Calculated properties

Within r2SCAN meta-GGA, an Oᵢ center in α-gallium nitride (charge-neutral) (remark: rough, as an atom is too loosely held to be harmonic) is found to have a radial force constant of the shortest O–N pair of 23.4 eV/Å², a radial force constant of the shortest O–Ga pair of 16.2 eV/Å², an O–Ga stretching force constant for the 2nd nearest Ga atom of 8.1 eV/Å² and an O–N stretching force constant for the 2nd nearest N atom of 4.1 eV/Å².

Within PBE0-D3(BJ)/SMD//B3LYP-D4, the breaking of the Si-O bond in Si(OH)₃-OH with NH₂O⁻ as the aqueous etching species (microsolvated by 3 extra waters, 1 mol/L etchant, associative route) (remark: this method missed its lab check) is found to have a Gibbs free energy of the reactant complex relative to the separated reactants at 25 °C of -33.1 kJ mol⁻¹, a G_rel of the 1st TS (forming Si–O bond, 25 °C, zero at separated reactants) of 17.4 kJ mol⁻¹, a ΔG(INT) vs. separated reactants (adduct, 25 °C) of 11.9 kJ mol⁻¹, a Gibbs energy at 25 °C of the second transition state, where the silicon–oxygen bond breaks, referenced to infinitely separated reactants of 48.4 kJ mol⁻¹ and a Gibbs free energy of the product complex relative to the separated reactants at 25 °C of -9.8 kJ mol⁻¹.

The reaction C4H10O3P* + H2O → BuPO3H2 + OH* at a full inhibitor layer of butylphosphonic acid (bound by BuPO3H2 + OH* → PC4H10O3* + H2O; 3.3 per nm²) on amorphous HfO₂ film surface with an areal OH density of 6.7/nm² (1.19 nm² supercell, gas pressure 10 Pa) was studied in transition-state theory on optB88-vdW//r2SCAN+rVV10 (remark: r2SCAN+rVV10 missed its lab check on layers' densities and losses; one patch of a glass that a learned potential made), where its Arrhenius desorption energy E_des of the gaseous product, T = 250 °C equals 2.28 eV and its lg(k_des/s⁻¹) for gaseous product desorption, T = 250 °C equals -0.7.

Within ωB97X-D3(BJ), gaseous BF2(NH2)⁺ (doublet, cation of: aminodifluoroborane) is found to have a zero point energy (ZPE) of 0.949 eV, a harmonic frequency of the softest vibrational mode of 116 cm-1 and a highest harmonic vibrational frequency of 3510 cm-1.